## amorphous-phase InGaZnO₄, O atom (bonded to 2 In, 1 Ga and 1 Zn; 3.07 Å from the defect) at interstitial H (charge -1; as H on metal; nearest metals Ga at 1.6 Å, Zn at 1.8 Å, Zn at 2.9 Å, Ga at 3.1 Å and Zn at 3.5 Å)
r²SCAN results
remark: such values missed their lab check; a learned potential made the glass; usually not the lowest form at this charge; includes a lasting rearrangement of the glass
C_Q(¹⁷O): -3.12 MHz
quadrupolar asymmetry parameter η_Q: 0.78